First-principles data

| Crystal | Space group | System | Functional | Result |
|---|---|---|---|---|
| W2MoReS8 | P3m1 | +3% shear strain between [1-100] and [0001] | r²SCAN+D3(BJ) | density of states within about 0.4 eV of the Fermi level 0.277 states/eV per atom; energy relative to the unstrained cell 0.886 meV/atom; shear stress 0.510 GPa |
| NiAs-type ScTe | #194 | +2% (0001) biaxial strain | PET-OMat-S (machine-learned potential) | energy relative to the unstrained cell 4.171 meV/atom; mean in-plane stress, positive in tension 1.316 GPa |